Simulation summary

r²SCAN+rVV10 predicts that Sr8P2N3 (space group C2/m) has a magnetisation μ_0M of 0.028 T and a Fermi-level spin polarization of 58 %. r²SCAN gives Fe4Ni5Pt2 (space group C2/m) a magnetisation μ_0M of 1.42 T and a Fermi-level spin polarization of -61 %.